Calculated properties

Within PBEsol+D3, MgAs2O6 (P-31m, no. 162) is found to have a heat of formation of -1.74 eV atom⁻¹.